Formula & System & Theory & Remark & Result \\
\hline
hydroxylated α-cristobalite SiO$_2$(101) with 4.9 single silanols per nm² & reaction O-SiMe2(NMe2)* + N2O → O-SiMe(NMe2)(OMe)* + N2 (oxidant's insertion; following O-H* + SiMe2(NMe2)2 → O-SiMe2(NMe2)* + HNMe2; the grafted Si is bonded to one O of the surface), cell cross-section 1.63 nm² parallel to the surface & transition-state theory on r2SCAN+rVV10 & not checked against measurements & common logarithm of the barrier-crossing frequency per free site, in s⁻¹, from the gas at 1 Torr and 100 °C -29.2; common logarithm of the barrier-crossing frequency per free site, in s⁻¹, from the gas at 1 Torr and 200 °C -22.4; common logarithm of the barrier-crossing frequency per free site, in s⁻¹, from the gas at 1 Torr and 300 °C -18.0; common logarithm of the barrier-crossing frequency per free site, in s⁻¹, from the gas at 1 Torr and 400 °C -14.9; log10 k (s⁻¹) for barrier crossing from the adsorbed state, 100 °C -23.0; log10 k (s⁻¹) for barrier crossing from the adsorbed state, 200 °C -15.6 \\
β-silicon nitride & Ta interstitial defect ($\mathrm{Ta_{i}}$), charge 0, spin 1/2, about S6 symmetry, nucleus: Si with 4 N at 1.74 to 1.76 Å, 2.76 Å from the atom with the most spin, mean of 6 alike & HSE06 & the isotropic part lacks core polarization & isotropic ²⁹Si hyperfine parameter A$_{iso}$ 3.63 MHz; b(²⁹Si) (A∥ = a + 2b) 0.51 MHz \\
an O vacancy near the interface of amorphous Al2O3 on β-Ga2O3(-201) & 3.4 Å into the amorphous Al2O3 from interface 2, at a site bonded to 3 Al & HSE06 & one site in one model; this method missed its lab check & Fermi contact coupling of 27Al at the atom carrying the most spin, charge state +1 450.8 MHz \\
HfO$_2$/SiO$_2$/Si(001) & Si atom (bonded to 3 O at 1.61 to 1.66 Å and 1 Si at 2.51 Å; 1.2 Å from the defect's centre; 2.4 Å into the amorphous SiO2 from the Si/SiO2 interface at the channel's upper face) at an O vacancy (charge 0; 2.2 Å into the amorphous SiO2 from the Si/SiO2 interface at the channel's upper face) in a stack & HSE06 & one small model of the interface & q$_{IAO}$(Si) in the ground state 1.39 e \\
HfO$_2$ in the tetragonal P42/nmc phase with 3.12% scandium and 3.12% tantalum substitution on the cation sublattice & fully relaxed Hf$_{30}$ScTaO$_{64}$ supercell, one special quasi-random structure & PBEsol & not checked against measurements & min(a$_{pc}$, b$_{pc}$, c$_{pc}$) 5.043 Å; length of the middle pseudocubic axis 5.045 Å; longest pseudocubic lattice parameter 5.169 Å \\
gas-phase dissociative ionization e⁻ + AlH(NMe3) → Al(NMe3) + H⁺ + 2 e⁻ & - & CCSD(T)//ωB97X-D3(BJ) & not checked against measurements & thermodynamic energy threshold E$_{thr}$ at 0 K 16.75 eV \\
a-SiO$_2$ (1 OH per 6 Si, Si$_{36}$O$_{75}$H$_6$ supercell) & one H2O molecule, transition-state structure in one cell's limiting constriction, whose centre lies 2.34 Å from the nearest atom of the undistorted network, shortest contact 2.34 Å from guest H to host O & r2SCAN+rVV10 & the glass is a bond-switching model; a lower path may be missing & highest harmonic frequency from the guest-only partial Hessian 3880 cm-1; 2nd highest guest harmonic frequency in the frozen-host approximation 3770 cm-1; 3rd highest guest harmonic frequency in the frozen-host approximation 1590 cm-1; harmonic vibrational frequency of the guest's 4th highest mode with the glass atoms frozen 350 cm-1; harmonic vibrational frequency of the guest's 5th highest mode with the glass atoms frozen 300 cm-1; harmonic vibrational frequency of the guest's 6th highest mode with the glass atoms frozen 260 cm-1 \\
amorphous In-Ga-Zn oxide (In:Ga:Zn = 4:2:3) & Zn atom (bonded to 3 O; to 4 O without the defect; 2.37 Å from the defect) at an O vacancy holding one H (charge +1; as H on metal; the missing O was bonded to 1 In, 1 Ga and 1 Zn; nearest metals Ga at 1.8 Å, In at 2.1 Å, Zn at 2.4 Å, In at 3.2 Å and Zn at 3.3 Å) & LAK on r2SCAN geometries & such values missed their lab check; a learned potential made the glass & ⁶⁷Zn NQCC (C_Q) 54.1 MHz \\
lone gold atom on a free-standing one-layer 1H-MoS$_2$ membrane with one missing S atom in the top face & - & RPBE on r2SCAN+rVV10 geometries & not checked against measurements & E$_a$ for penetration of the sheet from above, from the landing site 6.13 eV; penetration barrier from below, relative to the landing site 4.53 eV \\
protonolysis reaction MoOF$_4$(g) + HI(g) → MoOF$_3$I(g) + HF(g) & - & PBE0-D3(BJ)//ωB97X-D3(BJ) & the same calculation in ωB97M-V missed its lab check on transition metals' reaction enthalpies & molar reaction enthalpy Δ$_r$H at T = 298 K 16.1 kJ mol⁻¹ \\
unsupported (111) thin film of fluorite-structured CeO$_2$ (Fm-3m) with 2 cation layers & zero adsorbate coverage & r2SCAN+rVV10 & not checked against measurements & interlayer separation Δz between cation planes 1 and 2 (plane 1 at the surface, two-face average) 3.091 Å \\
V_O–N complex near the a-SiO$_2$/a-InGaZnO$_4$ interface, model 2 & 1.3 angstroms inside the InGaZnO$_4$ (amorphous) from interface 2 & HISS & one site in one model; not checked against measurements & dissociation energy for release of a free N atom, defect charge q = 0 in both initial and final states 3.63 eV \\
single Pb atom on free-standing ML 1H-MoS$_2$ with an in-plane S divacancy, both vacancies in the top face at adjacent sites & - & rev-vdW-DF2 on r2SCAN+rVV10 geometries & the same calculation in r2SCAN+rVV10 missed its lab check & E$_b$ at the lowest-energy site, relative to the free atom (positive = bound) 3.26 eV; saddle-point energy for permeation relative to the free atom 2.92 eV; energy at the most stable site relative to an adatom on the pristine sheet -2.09 eV; energy of the penetration transition state referenced to the adatom on the pristine sheet 4.08 eV \\
Y in place of Al at the 180° domain wall on (10-10) in wurtzite AlN & the zigzag inversion boundary IDB*, charge 0, one defect per 185 Å² of wall, wall moving held flat & r2SCAN on r2SCAN+rVV10 geometries & not checked against measurements & domain-wall step barrier through the defect, easier direction 5.955 eV; activation energy for the domain wall to step through the defect (harder direction) 6.125 eV; overall activation energy for the domain wall to cross the defect, easier direction 6.092 eV; highest overall energy barrier for domain-wall motion past the defect in the harder direction 6.125 eV; E$_b$ of the pristine domain wall (same wall area) 6.017 eV \\
wurtzite CoO(0001) with 5.7 bridging OH per nm² (a model of cobalt's native oxide) & reaction MoCl5 → MoCl4* + Cl* at a full inhibitor layer of acetic acid (bound by AcOH + OH* → C2H3O2* + H2O; 5.7 per nm²), less one molecule per cell,, 1.40 nm² cell, gas at 10 Pa & transition-state theory on r2SCAN+rVV10 & not checked against measurements; from a constrained structure, not a true saddle; in the adsorbed product the ligand only bridges to the surface; its electronic state is in doubt; other bonds change too; the rate leaves out the wait in a deeper state, so may be far too fast; the top may be a constrained point on the way into the layer; with estimated vibrations & log10 k$_r$ (reverse reaction, k$_r$ in s⁻¹) at 400 °C -2.2 \\
aqueous conversion of [Fe(NO3)(H2O)5]²⁺ (pentagonal bipyramidal, sextet, ligand bound by 2 O) to [Fe(NO3)(H2O)4]²⁺ (octahedral, sextet, ligand bound by 2 O) & balanced by liquid water; ligand, in any protonation state: nitrate & ωB97M-V/SMD//B3LYP-D4 with no outer waters & not checked against measurements & ΔG⦵ at 25 °C 17.9 kJ mol⁻¹ \\
Mo(110) clean surface & reaction N2H4 → NHNH2* + H* (dissociative adsorption), cell cross-section 1.12 nm² parallel to the surface & transition-state theory on r2SCAN+rVV10 & this method missed its lab check on barriers & log10 k (s⁻¹) for barrier crossing from the adsorbed state, 100 °C 7.0; log10 k (s⁻¹) for barrier crossing from the adsorbed state, 200 °C 8.2; log10 k (s⁻¹) for barrier crossing from the adsorbed state, 300 °C 9.0; log10 k (s⁻¹) for barrier crossing from the adsorbed state, 400 °C 9.6 \\
amorphous phase of In-Ga-Zn-O with 5:1:3 cation stoichiometry & O atom (bonded to 2 In and 2 Zn; 2.70 Å from the defect) at interstitial H (charge -1; as H on metal; nearest metals Zn at 1.7 Å, In at 2.0 Å, In at 3.0 Å, Zn at 3.1 Å and In at 3.5 Å) & r2SCAN & not checked against measurements; a learned potential made the glass; usually not the lowest form at this charge; without the cell's charged background, about 0.2 eV higher per unit of positive charge; with the core hole its sign may differ & initial-state chemical shift of the O 1s binding energy from its mean in the defect-free film -0.40 eV; initial-state O 1s core-level shift (CLS) from the same atom's binding energy in the pristine structure 0.00 eV \\
the gas-phase dissociative electron attachment e⁻ + SiH2MeCl → SiH2Cl⁻ + CH3 & - & CCSD(T)//ωB97X-D3(BJ) & not checked against measurements & thermodynamic energy threshold E$_{thr}$ at 0 K 2.02 eV \\
gas-phase dissociation MoCl(OMe)⁻ → MoCl⁻ + OCH3 & - & ωB97M-V//ωB97X-D3(BJ) & not checked against measurements; a ground state's spin is unsure & dissociation energy (T = 0 K) 3.79 eV \\
cubic diamond (carbon) & substitutional Re ($\mathrm{Re_{C}}$) & r2SCAN with HSE06 band edges & a further charge may be stable & maximum stable charge state 1 e; lowest stable charge state -1 e \\
the gas-phase reaction SiCp(OMe)3 → Si(OMe)3 + Cp & - & a collision-limit estimate on ωB97M-V//PBE0-D3(BJ) & not checked against measurements & log10 k$_∞$ (s⁻¹), upper bound, 200 °C -17.5; log10 k$_∞$ (s⁻¹), upper bound, 300 °C -11.0; log10 k$_∞$ (s⁻¹), upper bound, 400 °C -6.4 \\
Pt(MeCp)Me3 adsorbed on Ru(0001), with a quarter layer of O in hcp hollows (2×2) & associative (non-dissociative) adsorption at 0.99 nm⁻² & r2SCAN+rVV10 & partly dissociated, with a bond stretched by over 18% & surface distortion energy 0.15 eV; energy cost of distorting the adsorbate from its free geometry to its adsorbed geometry 3.11 eV; adsorbate-surface interaction energy relative to the deformed fragments -4.67 eV; nonlocal correlation contribution to the adsorption energy (dispersion) -1.06 eV \\
Fe_i in amorphous SiO$_2$ & charge state -1, E$_F$ at midgap, averaged over the lowest-energy site of each cell & r2SCAN+rVV10 on r2SCAN geometries & not checked against measurements; a learned potential made the glass & insertion energy relative to bulk Fe 5.27 eV; solution energy relative to a free Fe atom 0.38 eV \\